LDA predicts that Co<sub>2</sub>PdCuO<sub>4</sub> [P2/m] has a density of states within about 0.2 eV of the Fermi energy of 0.282 states/eV per atom.

SOGGA gives Ti3Ta2NbGe4 [Amm2] (+2% biaxial strain in the (001) plane) a density of states within about 0.2 eV of the Fermi energy of 0.376 states/eV per atom.

rMGGAC gives GaCrMoC [P-3m1] a density of states within about 0.2 eV of the Fermi energy of 0.713 states/eV per atom.

BEEF-vdW gives Ga<sub>2</sub>CoFeMn<sub>2</sub>Mo<sub>2</sub> [P-4m2] a density of states within about 0.2 eV of the Fermi energy of 0.824 states/eV per atom.

r²SCAN predicts that Zn<sub>4</sub>CoMn [Immm] (in the unit cell of MnRuZn<sub>4</sub>) has a density of states within about 0.2 eV of the Fermi energy of 0.348 states/eV per atom, a spin polarization near the Fermi level of -36.60 % and a largest on-site spin moment of 3.906 μ_B.

GGA-PBEsol predicts that Ag<sub>2</sub>PdMg<sub>4</sub> [R-3m] has a density of states within about 0.2 eV of the Fermi energy of 0.355 states/eV per atom.

TM predicts that Zr<sub>3</sub>Hf<sub>2</sub>N<sub>4</sub> [P-3m1] (under 3 GPa) has a density of states within about 0.2 eV of the Fermi energy of 0.433 states/eV per atom.

SOGGA predicts that Au<sub>4</sub>Pd<sub>3</sub>La<sub>2</sub> [Fmmm] (ε<sub>biax</sub> = -3% in the (100) plane, all other strains zero) has a density of states within about 0.2 eV of the Fermi energy of 0.392 states/eV per atom.

rMS-RPBEl predicts that Nb3Ru4In [R-3m] (-0.75% biaxial strain in the (0001) plane) has a density of states within about 0.2 eV of the Fermi energy of 1.017 states/eV per atom.

rVV10 predicts that 1T-niobium diselenide ([1-100] axis strained uniaxially by -2.4%) has a density of states within about 0.2 eV of the Fermi energy of 0.606 states/eV per atom, an average Fermi velocity of 4.533 10⁵ m/s, a strain energy E<sub>s</sub> of 4.533 meV atom⁻¹ and a uniaxial stress (tension positive) of -2.817 GPa.

GGA-PBEsol gives CuPdSb<sub>4</sub> [P4/mmm] a density of states within about 0.2 eV of the Fermi energy of 0.410 states/eV per atom.

r²SCAN gives Mo<sub>3</sub>Ta<sub>4</sub> [R3m] a density of states within about 0.2 eV of the Fermi energy of 0.815 states/eV per atom and a ΔE (vs. C2/m phase) of 65.15 meV atom⁻¹.

HSE06+D3(BJ) gives MoNbS<sub>4</sub> [R3m] (strained +3% in shear between [11-20] and [1-100]) a density of states within about 0.2 eV of the Fermi energy of 0.328 states/eV per atom, a strain energy E<sub>s</sub> of 3.689 meV atom⁻¹ and a shearing stress (τ) of 2.445 GPa.

r²SCAN gives NbMo3Co3 [P-6m2] a density of states within about 0.2 eV of the Fermi energy of 0.910 states/eV per atom.

rMS-RPBEl gives MgTi<sub>6</sub>S<sub>2</sub> [P-62m] a density of states within about 0.2 eV of the Fermi energy of 0.477 states/eV per atom.

r²SCAN gives TaPd [P4/nmm] (+2% uniaxial strain along [100]) a density of states within about 0.2 eV of the Fermi energy of 0.530 states/eV per atom, an average Fermi velocity of 4.597 10⁵ m/s, a strain energy E<sub>s</sub> of 2.172 meV atom⁻¹ and a uniaxial stress (tension positive) of 2.212 GPa.

TASK predicts that BiGaNa [C2/m] (strained +2.4% in shear between [100] and [010]) has a density of states within about 0.2 eV of the Fermi energy of 0.022 states/eV per atom.

r²SCAN gives Pb<sub>2</sub>AgLaMg [I-4m2] a density of states within about 0.2 eV of the Fermi energy of 0.587 states/eV per atom.

LDA predicts that Ca2NiAu3Ga4 [P-4m2] (+3.6% biaxial strain in the (100) plane) (remark: doubtful) has a density of states within about 0.2 eV of the Fermi energy of 0.500 states/eV per atom.

LDA predicts that Fe3Sn2Ge [P6/mmm] (spins parallel) has a density of states within about 0.2 eV of the Fermi energy of 0.843 states/eV per atom and a largest on-site spin moment of 1.562 μ_B.

WC gives In<sub>5</sub>AuSc [P4/mmm] a density of states within about 0.2 eV of the Fermi energy of 0.437 states/eV per atom.

r2SCAN+D3(BJ) predicts that 1T-Nb2CS2 [P-3m1] has a density of states within about 0.2 eV of the Fermi energy of 0.288 states/eV per atom.

TM predicts that Hf<sub>2</sub>VSeS<sub>5</sub> [Cm] (under 1 GPa) has a density of states within about 0.2 eV of the Fermi energy of 0.380 states/eV per atom, a spin polarization near the Fermi level of 91.37 % and a largest on-site spin moment of 1.174 μ_B.

MS-PBEl gives Rh<sub>8</sub>Mo [I4/mmm] a density of states within about 0.2 eV of the Fermi energy of 0.920 states/eV per atom.

HLE17 gives Co<sub>2</sub>TiTa [P4/mmm] a density of states within about 0.2 eV of the Fermi energy of 1.514 states/eV per atom and an average Fermi velocity of 2.913 10⁵ m/s.

rMS-RPBEl gives GaCoGe [P4/nmm] (+1.2% (001) biaxial strain) a density of states within about 0.2 eV of the Fermi energy of 0.323 states/eV per atom, a spin polarization near the Fermi level of 17.81 % and a largest on-site spin moment of 0.645 μ_B.

LDA gives InCo<sub>7</sub> [Fm-3m] (under 5 GPa) a density of states within about 0.2 eV of the Fermi energy of 1.593 states/eV per atom, a spin polarization near the Fermi level of -64.45 % and a largest on-site spin moment of 1.434 μ_B.

r2SCAN+rVV10 predicts that Al<sub>4</sub>CuNi<sub>2</sub> [I4/mmm] has a density of states within about 0.2 eV of the Fermi energy of 0.332 states/eV per atom.

r2SCAN+D3(BJ) predicts that Ga<sub>5</sub>N<sub>2</sub>PSb<sub>2</sub> [R3m] has a density of states within about 0.2 eV of the Fermi energy of 0.133 states/eV per atom.

Experiment gives Sn (I41/amd) a shear modulus of 20.8 GPa. Experiment gives Sn (β, I41/amd) a Young's modulus of 50 GPa (298 K). GGA-PBEsol gives bct tin [I4/mmm] a density of states within about 0.2 eV of the Fermi energy of 0.520 states/eV per atom, an average Fermi velocity of 15.54 10⁵ m/s, a Hill shear modulus of 7.91 GPa, a modulus of elasticity (Hill average) of 22.59 GPa, an elastic tensor component C<sub>11</sub> of 67.00 GPa and an elastic tensor component C<sub>12</sub> of 53.91 GPa.

r²SCAN gives Ir<sub>3</sub>Mo [P6<sub>3</sub>/mmc] ([1-100] axis strained uniaxially by +1.5%) a density of states within about 0.2 eV of the Fermi energy of 0.589 states/eV per atom, a strain energy E<sub>s</sub> of 5.087 meV atom⁻¹ and a uniaxial stress (tension positive) of 7.663 GPa.

r²SCAN predicts that CdAu<sub>2</sub>GeSe<sub>3</sub>Te [Cm] has a density of states within about 0.2 eV of the Fermi energy of 0.041 states/eV per atom.